DFT results

- hydroxylated α-cristobalite SiO₂(101) (single silanols, 4.9 OH/nm²), reaction O-H* + [Cu(iPr-amd)]2 → O-Cu2(iPr-amd)* + HiPr-amd (first ligand exchange; iPr-amd = N,N'-diisopropylacetamidinato), cell area 1.63 nm²: r2SCAN+rVV10 (remark: this method missed its lab check on barriers) E(TS) − E(adsorbed reactants) 0.48 eV, relative energy of the TS (separated reactants = 0) -1.20 eV, Ea,rev (from adsorbed products) 0.06 eV, maximum rise in energy from any state to a later one on the full reaction and desorption profile 1.75 eV
- a free-standing (101) film of 8 cation layers cut from polar orthorhombic (Pca21) HfO2, polar axis c, with 1 × (O replaced by 2 Cl) on each face per 36 Å² cell: one-shot HSE06 on r2SCAN+rVV10 orbitals and geometries (remark: not checked against measurements; it may have no barrier to the lower form; only metastable; the k-mesh can miss a band edge) ionization energy I at the face with positive polarization charge 7.00 eV, ionisation energy I of the surface with negative bound charge 9.06 eV, electron affinity (positive polarization face) 3.03 eV, electron affinity of the negative polar surface 5.09 eV, computed band gap Eg (counting any surface states) 3.97 eV